Simulation summary

BaRh2 in Fd-3m
functional: r2SCAN + SOC
orbital magnetic moment of rhodium with spins along the a axis: 0.043 μ_B

monoclinic O5 Sb1 Ta1 in C2/c, #15
functional: DFT-r2SCAN
compression modulus: 222 GPa

triclinic C20H34N4O4S2 in P-1, #2
functional: DFT-HSE06
calculated Eg (direct): 4.19 eV
calculated fundamental gap including spin–orbit effects: 4.16 eV

tetragonal Au1 Mg1 Zn1 in I4mm, #107
functional: DFT-r2SCAN
mean Bader basin volume V_Bader of Mg: 5.7 Å^3
mean Bader basin volume V_Bader of Au: 26.9 Å^3
mean Bader basin volume V_Bader of Zn: 17.0 Å^3

tetragonal potassium hexafluorotantalate in P42/mcm, #132
functional: r2SCAN shifted to the HSE06 gap
photon energy at which the direct absorption coefficient reaches 1 μm⁻¹: 8.71 eV
calculated absorption threshold measured from the band-gap energy: 0.08 eV
photon energy at which the direct absorption coefficient reaches 10 μm⁻¹: 8.91 eV
optical absorption coefficient for vertical transitions at a wavelength of 589 nm: 0.00 per μm
theoretical maximum power conversion efficiency of a 0.5 μm thick solar cell from direct absorption: 0.0 %

monoclinic Co3 Fe2 in C2/m, #12
functional: DFT-r2SCAN
optical absorption per unit volume of a small spherical particle in water between 400 and 700 nm: 15 μm²/μm³
optical absorption per unit volume of a small spherical particle in water between 700 and 1350 nm: 5.4 μm²/μm³

CaAl2O4 in P21
functional: DFT-r2SCAN
mean Bader basin volume V_Bader of Ca: 12.7 Å^3
mean Bader basin volume V_Bader of Al: 3.5 Å^3
mean Bader basin volume V_Bader of O: 17.4 Å^3

tetragonal Au1 Zn2 Zr3 in P4/mmm, #123
functional: DFT-r2SCAN
optical absorption per unit volume of a small spherical particle in water between 400 and 700 nm: 17 μm²/μm³
optical absorption per unit volume of a small spherical particle in water between 700 and 1350 nm: 5.1 μm²/μm³